First-principles data

| Crystal | Symmetry | System | Theory | Remark | Result |
|---|---|---|---|---|---|
| aluminum monosulfide | - | point defect Ge_Al in a sheet, substitution level 1/18 | HSE06 | doubtful | total spin magnetic moment of the cell 1 Bohr magnetons |
| Li5Al4 | P-3m1, no. 164 | - | SevenNet-0 (machine-learned potential) | - | Voigt–Reuss–Hill shear modulus 16.05 GPa; VRH Young's modulus 42.31 GPa; elastic stiffness constant C11 79.90 GPa; elastic stiffness constant C12 28.51 GPa; elastic stiffness constant C13 14.09 GPa; elastic stiffness constant C33 77.16 GPa |